We ran r2SCAN+rVV10 on a vacuum-separated Hf₀.₅Zr₀.₅O₂ (011) slab containing 10 cation planes and constructed from the non-centrosymmetric orthorhombic structure (space group Pca2_1) (clean slab, c as the polar axis, Hf layers alternating with Zr layers) (remark: the same calculation in HSE06 missed its lab check; it may have no barrier to the lower form; only metastable; the k-mesh can miss a band edge) and found that its bulk-based ionization potential (IP) of the positive polar face is 5.28 eV and its bulk-referenced IP on the negative side of the polarization is 7.74 eV. When an isolated slab with 6 metal-atom layers built from bulk antipolar Pbca ZrO₂ in the (001) orientation (ε∥ = +1.5% (biaxial), both faces clean, (hkl) in the 10.1 × 5.3 × 5.1 Å setting) is calculated with one-shot HSE06 on r2SCAN+rVV10 orbitals and geometries (remark: not checked against measurements; the k-mesh can miss a band edge), the ionization energy averaged over both surfaces is 8.81 eV, the electron affinity referenced to the mean vacuum level of the two surfaces is 3.57 eV and the calculated bandgap (counting any surface states) is 5.2 eV. We ran r2SCAN+rVV10 on an M-phase (P21/c) HfO₂ (100) film with 6 layers of metal ions and vacuum on both sides (with 2 adsorbed H₂O per face in a 27 Å² surface unit cell) (remark: the same calculation in HSE06 missed its lab check; sensitive to the arrangement of H; the k-mesh can miss a band edge) and found that its bulk-referenced ionization potential (average of the two surfaces) is 7.16 eV.